Simulation summary

When undoped CaF2 (Fm-3m) is measured, the band gap is 12.0 eV (approximate value). A substitutional K impurity at the Ca site in fluorite CaF2 (6.25% K) was studied in HSE06, where its calculated widest DOS gap near the Fermi level E_F equals 9.076 eV, its net spin magnetic moment per cell equals 1 μB and its maximum site-projected spin moment equals 0.079 μB.
Within r2SCAN, Hf2CuSi4 (space group Cmcm, #63) is found to have a density of electronic states g(E) within roughly 0.4 eV on either side of the Fermi level of 0.240 states/eV per atom.